BEEF-vdW on rev-vdW-DF2 geometries gives an ordered monolayer of the phosphonic acid C8H19O3P (R-PO(OH)2 → RPO3* + H2, R = octyl) on bare Pt(111) surface (remark: this kind of calculation missed its lab check) an energetically most favorable coverage on a per-molecule basis (out of 3.75, 4.28 and 5) of 3.75 molecules/nm².